Computed values

hexagonal lanthanum(III) oxide in #164, pair made of an O self-interstitial and Zr on the La site, charge +2, spin 1/2, about C1 symmetry, nucleus: La with 7 O at 2.34 to 2.74 Å, 4.76 Å from the atom with the most spin | HSE06 (remark: the isotropic part lacks core polarization) | ¹³⁹La Fermi contact hyperfine coupling 10.6 MHz | b(¹³⁹La) (A∥ = a_iso + 2b) 3.55 MHz